compound	functional	remark	ρ [g/cm^3]
a-Si0.59Mg0.33Al0.08O1.63	r²SCAN+rVV10	a learned potential made the glass	2.65
a-Sn0.59In0.27Ga0.14O1.795	r²SCAN+rVV10	a learned potential made the glass	6.58